Formula & Space group & System & Functional & Remark & Result \\
\hline
α-cristobalite SiO2(101) with 4.9 NH2 per nm² & - & etch step (*O)3Si(NH2) + HF(g) + H2O(g) → (*O)3SiF + H2O(g) + NH3(g) (HF replacing NH2, with H2O as the proton's relay), 1.63 nm² cell & HSE06-D3(BJ)//r2SCAN+rVV10 with a ωB97M-V cluster correction & r2SCAN+rVV10 missed its lab check on barriers; the surface is metastable, as it has a lower form & energy barrier from the adsorbed reactants to the transition state 0.84 eV; transition-state energy relative to the separated reactants -0.37 eV; E_a,rev (from adsorbed products) 1.11 eV; overall energy barrier (largest increase from any state to a subsequent one, including desorption) 0.84 eV \\
NaCl-type Al0.75Sc0.25N with 8.33% Mg and 8.33% Ti substitution on the cation sublattice & - & stress-free, one quasi-random Al28Sc12Ti4Mg4N48 cell & r2SCAN+rVV10 & - & effective coordination of Ti atoms 5.8; average bond distance of Ti to its bonded neighbors 2.073 Å; effective coordination of N atoms 5.8; average bond distance of N to its bonded neighbors 2.091 Å \\
one Cs atom on free-standing monolayer 1H-MoS2 with three empty S columns about one ring & - & - & HSE06+rVV10 on r2SCAN+rVV10 geometries & the same calculation in r2SCAN+rVV10 missed its lab check & adsorption energy at the most stable site, relative to the isolated atom (positive = bound) 3.54 eV; energy at the top of the pass-through barrier, relative to the atom far from the sheet 1.66 eV; energy change from an adatom on the pristine sheet to the most stable site -1.36 eV; saddle-point energy for permeation through the sheet, relative to an adatom on the pristine sheet 3.84 eV \\
cubic Y2O3 & Ia-3 & oxygen–yttrium divacancy (VO–VY), charge 0, spin 1/2, on the Y site with 6 O at a mean 2.28 Å, about C1 symmetry, nucleus: O with 4 Y at 2.28 to 2.32 Å, 2.81 Å from the atom with the most spin & r2SCAN on HSE06 geometries & this charge is never the stable one; in a test radical the isotropic part was over 25% off the all-electron value & ¹⁷O isotropic hyperfine coupling constant -17.8 MHz; anisotropic ¹⁷O hyperfine coupling constant b (A∥ = a + 2b) -14.0 MHz \\
Cu adatom on free-standing 1L 1H-WSe2 with one V_W point defect & - & - & r2SCAN+rVV10 & this method missed its lab check & energy relative to bulk Cu at the transition state for passing through -0.86 eV \\
structural model 3 of SiO2 on (001)-oriented Si & - & O atom (bonded to 2 Si at 1.64 Å with an angle of 129°; 2.5 Å from the defect's centre; 1.8 Å into the Si from the interface) at a regular Si-Si bond with added NH (charge 0; 1.2 Å into the Si from the interface) in a stack & r2SCAN ΔSCF on HSE06 geometries & atoms' shifts narrowly missed their lab check; one small model of the interface; includes this model's interface dipole & ΔE_B(O 1s) referenced to the average line position inside the a-SiO2 layer without the defect -1.47 eV \\
amorphous In-Ga-Zn oxide (In:Ga:Zn = 1:2:1) & - & O atom (neighbours Ga at 1.82 Å (which has 4 O), Zn at 1.95 Å (3 O), Ga at 2.07 Å (6 O); 2.59 Å from the defect) at interstitial H (charge -1; as H on metal; nearest metals Ga at 1.6 Å, Zn at 2.2 Å, Zn at 2.6 Å, Ga at 3.1 Å and Ga at 3.2 Å) & LAK ΔSCF on r2SCAN geometries & not checked against measurements; a learned potential made the glass; usually not the lowest form at this charge; includes a lasting rearrangement of the glass; without the cell's charged background, about 0.2 eV higher per unit of positive charge & O 1s core-level binding energy shift relative to the O average in the defect-free film -0.49 eV \\
amorphous In-Ga-Zn oxide (In:Ga:Zn = 4:1:1) & - & O atom (bonded to 4 In; 3.83 Å from the defect) at interstitial H (charge -1; as a hydroxyl; nearest metals In at 2.4 Å, Ga at 2.5 Å, In at 2.5 Å, In at 2.6 Å and Zn at 2.7 Å) & HSE06 on r2SCAN geometries & such values missed their lab check; a learned potential made the glass; it may ionize in a larger cell; metals trap two of the electrons, and in HSE06 such forms are almost never as stable as charge +1; includes a lasting rearrangement of the glass; the sign means little, as η is near 1 & ¹⁷O NMR quadrupolar coupling parameter C_Q 1.85 MHz \\